Computed values

dried non-crystalline SiO2 with strained, surface-exposed Si and free OH at an areal density of 1.4 nm⁻², C atom (bonded to H and 2 C, and to Si of the surface) of intact adsorbed MgCp2, coverage 0.69 per nm² | r2SCAN+rVV10 (remark: one small patch, and a learned potential made the glass; the surface is metastable, as it has a lower form; partly dissociated, with a bond stretched by over 18%; at best metastable, as a reacted form is lower) | interatomic distance between bonded C and H atoms: 1.10 Å | r(C-C): 1.48 Å | C–Si bond length to the surface: 1.95 Å | height above the topmost non-hydrogen atom of the adsorbate-free surface: 0.2 Å
hydroxylated m-ZrO2(-111) slab with 4.5 bridge-bonded OH per nm² of surface, C atom (bonded to 3 H and C; one of 3 alike) of intact adsorbed NEt3, coverage 0.75 per nm² | r2SCAN+rVV10 | interatomic distance between bonded C and H atoms: 1.09 Å | r(C-C): 1.53 Å | height above the topmost non-hydrogen atom of the adsorbate-free surface: 3.3 Å
hydroxylated (111) surface of bixbyite-type Y2O3 with a bridging OH coverage of 3.1 nm⁻², C atom (in C5H7O2; bonded to 3 H and C; one of 2 alike) of reacted acetylacetone (enol) (split into C5H7O2 (on Y) and H (on O)), coverage 0.52 per nm² | r2SCAN+rVV10 (remark: other products may be lower) | interatomic distance between bonded C and H atoms: 1.09 Å | r(C-C): 1.51 Å | height above the topmost non-hydrogen atom of the adsorbate-free surface: 1.8 Å
amorphous HfO2 with 6.7 OH groups/nm², C atom (in C4H10O3P; bonded to 3 H and C) of reacted BuPO3H2 (split into C4H10O3P (on Hf) and H (on O)), coverage 0.42 per nm² | r2SCAN+rVV10 (remark: one small patch, and a learned potential made the glass; other products may be lower) | interatomic distance between bonded C and H atoms: 1.09 Å | r(C-C): 1.53 Å | height above the topmost non-hydrogen atom of the adsorbate-free surface: 0.5 Å
Cl-capped Si(111) with Cl bonded 1:1 to the top-layer Si atoms, C atom (in CH3; bonded to 3 H, and to Si of the surface) of reacted AlMe2(OiPr) (split into C4H10AlClO (with Cl from the slab, with no bond to the surface) and CH3 (on Si)), coverage 0.87 per nm² | r2SCAN+rVV10 (remark: other products may be lower) | interatomic distance between bonded C and H atoms: 1.09 Å | C–Si bond length to the surface: 1.88 Å | height above the topmost non-hydrogen atom of the adsorbate-free surface: -0.1 Å
a-Al2O3 (7.2 F/nm²), C atom (bonded to H and 2 C; one of 3 alike) of intact adsorbed MgCp2, coverage 0.90 per nm² | r2SCAN+rVV10 (remark: one small patch, and a learned potential made the glass; the surface is metastable, as it has a lower form; partly dissociated, with a bond stretched by over 18%; a bond of the surface opens) | interatomic distance between bonded C and H atoms: 1.08 Å | minimum bond distance r_min(C–C): 1.38 Å | length of the longest carbon–carbon bond: 1.45 Å | height above the topmost non-hydrogen atom of the adsorbate-free surface: 0.9 Å
bare Si0.5Ge0.5(100), with buckled dimers (p(2×2)), C atom (in C8H13Pt; bonded to H and 2 C, and to Si of the surface) of reacted Pt(MeCp)Me3 (split into C8H13Pt (on Ge and Si) and CH3 (on Si)), coverage 0.82 per nm² | r2SCAN+rVV10 (remark: one random arrangement of the alloy; other products may be lower) | interatomic distance between bonded C and H atoms: 1.09 Å | minimum bond distance r_min(C–C): 1.45 Å | length of the longest carbon–carbon bond: 1.50 Å | C–Si bond length to the surface: 2.03 Å | height above the topmost non-hydrogen atom of the adsorbate-free surface: 1.0 Å
pristine GaN(10-10), C atom (bonded to H and 2 C, and to Ga of the surface; one of 2 alike) of intact adsorbed MgCp2, coverage 1.01 per nm² | r2SCAN+rVV10 (remark: partly dissociated, with a bond stretched by over 18%) | interatomic distance between bonded C and H atoms: 1.10 Å | minimum bond distance r_min(C–C): 1.43 Å | length of the longest carbon–carbon bond: 1.44 Å | C–Ga bond length to the surface: 2.21 Å | height above the topmost non-hydrogen atom of the adsorbate-free surface: 1.9 Å
bare Mo(110), C atom (in C2H6Al; bonded to 3 H and Al) of the adsorbed product of the step AlHMe2 → AlMe2* + H*, coverage 0.89 per nm² | r2SCAN+rVV10 (remark: the product may have lower forms) | interatomic distance between bonded C and H atoms: 1.09 Å | interatomic distance between bonded C and Al atoms: 1.96 Å | height above the topmost non-hydrogen atom of the adsorbate-free surface: 3.9 Å
pristine Rh(111), C atom (bonded to H and 2 C, and to Rh of the surface; one of 6 alike) of intact adsorbed CoCp2, coverage 1.01 per nm² | r2SCAN+rVV10 (remark: partly dissociated, with a bond stretched by over 18%; includes a rearrangement of the slab) | interatomic distance between bonded C and H atoms: 1.08 Å | minimum bond distance r_min(C–C): 1.43 Å | length of the longest carbon–carbon bond: 1.47 Å | C–Rh bond length to the surface: 2.16 Å | height above the topmost non-hydrogen atom of the adsorbate-free surface: 2.2 Å
pristine Cu(111), C atom (in C2H6N; bonded to 3 H and N; one of 2 alike) of the adsorbed product of the step Ta(NMe2)5 → Ta(NMe2)4* + NMe2*, coverage 1.14 per nm² | r2SCAN+rVV10 (remark: the product may have lower forms) | interatomic distance between bonded C and H atoms: 1.10 Å | interatomic distance between bonded C and N atoms: 1.46 Å | height above the topmost non-hydrogen atom of the adsorbate-free surface: 2.6 Å
pristine Ta(110), C atom (in C5H5; bonded to H and 2 C, and to 2 Ta of the surface; one of 4 alike) of the adsorbed product of the step RuCp2 → Ru(C5H5)* + C5H5*, coverage 0.81 per nm² | r2SCAN+rVV10 (remark: the product may have lower forms) | interatomic distance between bonded C and H atoms: 1.09 Å | minimum bond distance r_min(C–C): 1.52 Å | length of the longest carbon–carbon bond: 1.53 Å | shortest C(adsorbate)–Ta(surface) bond length: 2.32 Å | largest C(adsorbate)–Ta(surface) bond distance: 2.42 Å | height above the topmost non-hydrogen atom of the adsorbate-free surface: 2.0 Å